Computed values

With r2SCAN+rVV10, we obtain for Ti_i in alpha-As2Te3 (C2/m) (remark: this charge state isn't settled) a shortest Ti–Te separation, defect charge +4 of 2.62 Å and a shortest Ti–As separation, defect charge 0 of 2.63 Å.
With DD-RSH-CAM, we obtain for interstitial Ti in trigonal Te (P3121) a shortest Ti–Te separation, defect charge +2 of 2.85 Å and a shortest Ti–Te separation, defect charge +1 of 2.68 Å.